Crystal	experiment	Method	Remark	Result
In0.25Ga0.75As0.1875Sb0.8125/Al0.75Ga0.25Sb on GaSb(001)	-	HSE06 + spin-orbit coupling	-	electron barrier from the first layer into the second 0.740 eV; hole barrier from the first layer into the second 0.275 eV; calculated first layer's gap 0.335 eV; calculated second layer's gap 1.35 eV
interface of Cd0.4375Zn0.5625Se with Zn0.1875Mg0.8125S0.4375Se0.5625 (substrate: Zn0.75Cd0.25Se(001))	-	HSE06 + spin-orbit coupling	-	electron barrier from the first layer into the second 0.825 eV; hole barrier from the first layer into the second 0.899 eV; calculated first layer's gap 1.79 eV; calculated second layer's gap 3.51 eV
InAs/GaSb on GaSb(001)	the interface of GaSb with InAs: conduction band offset 0.92 eV (in size), valence band offset 0.51 eV (GaSb's edge is the higher, (001) face)	HSE06 + spin-orbit coupling	-	electron barrier from the first layer into the second 0.881 eV; hole barrier from the first layer into the second -0.555 eV; calculated first layer's gap 0.263 eV; calculated second layer's gap 0.589 eV
interface of GaSb0.375As0.625 with Ga0.625In0.375As (substrate: In0.375Al0.625As(001))	-	HSE06 + spin-orbit coupling	-	electron barrier from the first layer into the second -0.365 eV; hole barrier from the first layer into the second 0.325 eV; calculated first layer's gap 0.766 eV; calculated second layer's gap 0.726 eV
Zn0.3125Cd0.6875Se/Zn0.1875Cd0.3125Mg0.5Se on Zn0.375Cd0.625Se(001)	-	HSE06 + spin-orbit coupling	-	electron barrier from the first layer into the second 0.529 eV; hole barrier from the first layer into the second 0.411 eV; calculated first layer's gap 1.57 eV; calculated second layer's gap 2.51 eV
interface of Cd0.5Zn0.5S with Al0.625In0.375P (substrate: GaAs(110))	-	HSE06 + spin-orbit coupling	this method failed a lab check: barrier for electrons	electron barrier from the first layer into the second 0.423 eV
interface of Ga0.4375In0.5625As with In0.125Al0.875As0.5Sb0.5 (substrate: In0.625Al0.375As(001))	-	HSE06 + spin-orbit coupling	-	electron barrier from the first layer into the second 1.04 eV; hole barrier from the first layer into the second 0.00481 eV; calculated first layer's gap 0.540 eV; calculated second layer's gap 1.58 eV
interface of Sn0.125Ge0.875 with Sn0.03125Si0.96875 (substrate: Si0.375Ge0.625(001))	-	HSE06 + spin-orbit coupling	-	electron barrier from the first layer into the second -0.516 eV; hole barrier from the first layer into the second 0.938 eV; calculated second layer's gap 0.743 eV
interface of Ga0.0625In0.9375As with AlSb0.75As0.25 (substrate: In0.875Al0.125As(001))	-	HSE06 + spin-orbit coupling	-	electron barrier from the first layer into the second 1.24 eV; hole barrier from the first layer into the second -0.0850 eV; calculated first layer's gap 0.322 eV; calculated second layer's gap 1.47 eV
interface of GaSb0.75As0.25 with AlAs (substrate: In0.3Ga0.7As(001))	-	HSE06 + spin-orbit coupling	-	electron barrier from the first layer into the second -0.185 eV; hole barrier from the first layer into the second 1.32 eV; calculated first layer's gap 0.671 eV; calculated second layer's gap 1.81 eV
interface of AlSb0.75As0.25 with CdSe0.8125S0.1875 (substrate: GaSb(110))	-	HSE06 + spin-orbit coupling	this method failed a lab check: barrier for electrons	electron barrier from the first layer into the second -1.20 eV
interface of CaSnO3 with Na0.5K0.5SbO3 (substrate: GdScO3(001))	-	a dielectric-dependent hybrid + spin-orbit coupling	this method failed a lab check: barrier for electrons	electron barrier from the first layer into the second -2.59 eV
interface of Ga0.0625In0.9375As with Al0.5In0.5As (substrate: In0.875Al0.125As(001))	-	HSE06 + spin-orbit coupling	-	electron barrier from the first layer into the second 0.641 eV; hole barrier from the first layer into the second 0.176 eV; calculated first layer's gap 0.322 eV; calculated second layer's gap 1.14 eV
interface of Ga0.0625In0.9375As with In0.6875Al0.3125As0.75P0.25 (substrate: GaSb(001))	-	HSE06 + spin-orbit coupling	-	electron barrier from the first layer into the second 0.505 eV; hole barrier from the first layer into the second 0.100 eV; calculated first layer's gap 0.241 eV; calculated second layer's gap 0.846 eV
interface of InAs with Ga0.9375Al0.0625Sb (substrate: AlSb(001))	-	HSE06 + spin-orbit coupling	-	electron barrier from the first layer into the second 0.855 eV; hole barrier from the first layer into the second -0.504 eV; calculated first layer's gap 0.175 eV; calculated second layer's gap 0.527 eV
interface of Al0.4375In0.5625As with In0.3125Al0.125Ga0.5625Sb (substrate: AlAs0.25Sb0.75(110))	-	HSE06 + spin-orbit coupling	-	electron barrier from the first layer into the second 0.509 eV; hole barrier from the first layer into the second -0.946 eV; calculated first layer's gap 0.908 eV; calculated second layer's gap 0.471 eV